Computed values

[r²SCAN] Zr9C4O2 (C2/m): E_f = -1.33 eV/atom
[r2SCAN+rVV10] orthorhombic GaLiK2As2 (Ibam): E_f = -0.72 eV/atom
[r²SCAN] orthorhombic AlTm2Si2 (Immm): E_f = -0.77 eV/atom
[r2SCAN+rVV10] monoclinic Y4N2Te2S (C2/m): E_f = -1.99 eV/atom
[r2SCAN+rVV10] cubic NbTl3Te4 (I-43m): E_f = -0.38 eV/atom
[r²SCAN] La2Bi2Ti3O12 (I4/mmm): E_f = -2.99 eV/atom
[r²SCAN] trigonal MnSc15C8 (P3m1): E_f = -0.52 eV/atom
[HSE] monoclinic SrH2O (P21/m): E_f = -1.39 eV/atom
[r²SCAN] monoclinic As2TeSe2 (C2/m): E_f = -0.08 eV/atom
[r²SCAN] Hf3CN2 (Immm): E_f = -1.68 eV/atom
[r²SCAN] tetragonal CuNbHf (P4/nmm): E_f = -0.10 eV/atom
[r²SCAN] Rb24Pb7MnF48 (P-1): E_f = -2.74 eV/atom